DFT results

Zr₂TiPdSi₄ [No. 6]
functional: PBEsol
⟨d_NN⟩ (Pd site, 10-fold coordination): 2.758 Å